{"formula": "MoSe6Te2W3", "sg": "P3m1", "xc": "r²SCAN+rVV10", "computed widest gap near the Fermi level [eV]": 0.690, "computed gap between filled and empty levels [eV]": 0.690}
{"formula": "Au-Ag compound Au5Ag", "case": "(110)-oriented film, thickness ≈ 8 Å, indexed as {210} in the underlying cubic cell, Ni substituted for the outermost Au", "xc": "LDA", "remark": "doubtful", "density of states within about 0.2 eV of the Fermi level [states/eV per atom]": 0.937, "spin polarisation near the Fermi level [%]": -62.93}
{"formula": "tantalum molybdenum selenide TaMoSe4", "sg": "P-6m2", "case": "Bi_Se (next to 3 Mo), substitution level 1/16", "xc": "rev-vdW-DF2", "remark": "doubtful: it includes the strain energy of another functional's geometry", "substitution energy [eV]": 2.19}
{"formula": "GeSb2Se2Te2", "case": "free-standing 2D crystal", "xc": "HSE06@PBE", "computed widest gap near the Fermi level [eV]": 0.943, "computed gap between filled and empty levels [eV]": 0.943}
{"formula": "ZrSnS4", "sg": "P2/m", "case": "sheet, 1 layer", "xc": "r²SCAN+D3(BJ)", "cleavage energy [J/m2]": 0.30}
{"formula": "ordered Ge0.875Si0.125", "sg": "R3m", "case": "V_Ge^0 (site 4 of 7), 32 atoms/cell", "xc": "r2SCAN", "computed gap between filled and empty levels [eV]": 0.000}
{"formula": "Ti2CSi", "sg": "Pmm2", "case": "under +0.8% of biaxial strain in the (001) plane (on the ordered crystal's own axes)", "xc": "PBE", "density of states within about 0.4 eV of the Fermi level [states/eV per atom]": 0.631}
{"formula": "ZrTi3O8", "sg": "Cm", "case": "neutral Zr-on-Ti antisite (site 3 of 3), 36-atom cell", "xc": "PBEsol", "mean outward shift of the defect site's first shell of neighbours [Å]": 0.095, "largest shift of a host atom [Å]": 0.135}
{"formula": "NbVO5", "sg": "Cm", "xc": "PBE", "volume [Å³/atom]": 13.6}
{"formula": "CuPt-ordered In0.5Al0.5P", "case": "(11-20) surface plane, 6.1 Å thin film", "xc": "PET-OMAD-S (machine-learned potential)", "surface energy [J/m2]": 0.85}
{"formula": "lead silicide PbSi5", "sg": "P3m1", "xc": "PBEsol", "lattice constant a [Å]": 3.989, "lattice constant c [Å]": 9.888, "density [g/cm³]": 4.236, "mean distance to the nearest neighbour [Å]": 2.394, "shortest distance between two atoms [Å]": 2.336}
{"formula": "1T-SnSe2", "sg": "P-3m1", "case": "sheet, 5 layers", "xc": "HSE06@PBE", "ionization energy [eV]": 6.26}
{"formula": "α-quartz O2Si", "case": "(0001) surface plane, 11.0 Å thin film", "xc": "PBE", "ionization energy [eV]": 8.36, "observed": "O2Si (amorphous): ionisation energy 9.4 eV"}
{"formula": "calcium nickel lead silicide CaNi4PbSi2", "sg": "P-6m2", "case": "Si_Pb^0, 32 atoms/cell", "xc": "PBEsol", "density of states within about 0.4 eV of the Fermi level [states/eV per atom]": 0.596}
{"formula": "SnPtS2Se2", "sg": "Pm", "case": "sheet, 2 layers", "xc": "LDA", "remark": "doubtful: the k-points may have missed a band edge, or a crossing of bands", "mean electron effective mass [m_e]": 1.42}
{"formula": "AlAsGa2Sb2", "sg": "Imm2", "case": "(100) surface plane, 6.4 Å thin film", "xc": "PBEsol+D3(BJ)", "remark": "doubtful", "work function [eV]": 4.74}
{"formula": "ordered W0.75Mo0.25O3", "sg": "P4mm", "case": "N_O (site 5 of 6), 4.17% N-doped", "xc": "PBEsol", "lattice constant a [Å]": 5.315, "lattice constant c [Å]": 7.919, "mean distance from the doped site to its nearest neighbour [Å]": 1.709, "change in volume per atom [%]": 0.454}
{"formula": "YNbO4", "sg": "P21", "case": "(100) surface, 10.2 Å film", "xc": "HSE06+D3(BJ)-ATM", "computed band gap [eV]": 4.17, "observed": "bulk YNbO4 (C2/c): band gap 4.1 eV"}
{"formula": "ScAlN2", "sg": "R-3m", "xc": "r2SCAN", "computed smallest direct gap [eV]": 3.032}
{"formula": "KSnAs", "case": "(10-10) film, about 7 Å thick", "xc": "WC", "electron affinity [eV]": 2.75}
{"formula": "beryllium tin phosphide BeSnP2", "case": "(110)-oriented film, film thickness ~10 Å, plane indexed on the ordered lattice, As replacing the outermost P atoms", "xc": "r2SCAN", "ionization energy [eV]": 5.12}
{"formula": "Sb2SeTe2", "sg": "C2/m", "case": "(010) surface plane, 4.2 Å thin film", "xc": "PET-MAD-S 1.6+D3(BJ) (machine-learned potential)", "surface energy [J/m2]": 0.25}
{"formula": "AsI3", "case": "Cd_As in a sheet, substitution level 1/8", "xc": "r2SCAN", "remark": "doubtful: the moment doesn't fit the electron count, so bands are partly filled on this k-mesh", "computed widest gap near the Fermi level [eV]": 2.413, "computed gap between filled and empty levels [eV]": 0.000}
{"formula": "tantalum niobium vanadium oxide Ta2NbVO10", "sg": "Pm", "xc": "r2SCAN", "remark": "doubtful: it includes the strain energy of another functional's geometry", "energy of mixing from TaNbO5 and TaVO5 in the P2/m structure [meV/atom]": 2.044}
{"formula": "TiV4Si3", "sg": "I4/mcm", "case": "(101) surface, 10.6 Å film", "xc": "PBE", "surface energy [J/m2]": 2.06}
{"formula": "AsGa6P5", "sg": "Pm", "xc": "PBEsol", "lattice constant a [Å]": 6.701, "lattice constant b [Å]": 3.873, "lattice constant c [Å]": 9.479, "β of the conventional cell [°]": 90.03}
{"formula": "Cu3Au-type Ni3Pt", "case": "(111) surface plane, 6.2 Å thin film", "xc": "MEAM (force field)", "surface energy [J/m2]": 1.61}
{"formula": "ordered WSe1.75Te0.25", "sg": "Cm", "case": "Se_W^0 (site 4 of 4), 24 atoms/cell", "xc": "PBE+D3(BJ)", "mean outward shift of the defect site's first shell of neighbours [Å]": 0.189, "largest shift of a host atom [Å]": 0.570}
{"formula": "potassium sodium aluminum arsenide K2NaAlAs2", "sg": "Ibam", "case": "(010) surface plane, 22.7 Å thin film", "xc": "LDA", "electron affinity [eV]": 1.46}
{"formula": "hafnium oxide HfO2", "sg": "P21212", "case": "(010) surface plane, 5.1 Å thin film", "xc": "PBEsol", "ionization energy [eV]": 4.88}
{"formula": "Tl-Al compound TlAl", "sg": "R-3m", "xc": "MACE-MPA-0 (machine-learned potential)", "volume [Å³/atom]": 24.6}
{"formula": "Ta-Nb-Al compound Ta2NbAl9", "sg": "Fmmm", "case": "W_Ta, substitution level 1/6", "xc": "PBE", "lattice constant a [Å]": 5.445, "lattice constant b [Å]": 8.557, "lattice constant c [Å]": 16.34, "mean distance from the doped site to its 12 nearest neighbours [Å]": 2.820, "change in volume per atom [%]": -0.655}